Simulation summary

InAlSb₂ [P4̄m2], at a pressure of 8 GPa by LDA → volume 27.2 A^3/atom
Pd₃Ni₃GeSi₂ [P6̄], +0.5% equibiaxial strain in (0001) by PBE → volume 13.2 A^3/atom
ScHfFe4 [F-43m], -3% biaxial strain in the (110) plane by PBEsol → volume 13.0 A^3/atom
TaSbO₅ [I4mm] by PET-OMat-S (machine-learned potential) → volume 18.9 A^3/atom